Computed values

With hybrid DFT (HSE06), we obtain for interstitial H near the interface of amorphous La2O3 on amorphous SiO2 (5.3 Å into the amorphous La2O3 from interface 2, bonded to 1 O at charge +1, bonded to 3 La at charge -1) (remark: one site in one model; shallow levels aren't counted) a stable charge state at the VBM of amorphous La2O3 of 1 e and a stable charge state at the CBM of amorphous La2O3 of -1 e.